Calculated properties

1. ErBO3 [No. 15]: hybrid DFT (HSE06) (remark: 4f levels left out) calculated band gap 7.44 eV
2. UB2O6 [No. 15]: hybrid DFT (HSE06) calculated band gap 4.77 eV